According to r²SCAN, interstitial B in CoSi2 (Fm-3m) (most stable site, B takes a site of Co and pushes that atom out, B next to 8 Si, host Co displaced off the lattice sites) has a B vibrational energy ħω (lowest of three modes, frozen host lattice) of 48 meV, an energy quantum of the second-highest of the three localised boron vibrations with the host held fixed of 48 meV and a highest B vibrational frequency ħω in the rigid-lattice approximation of 57 meV.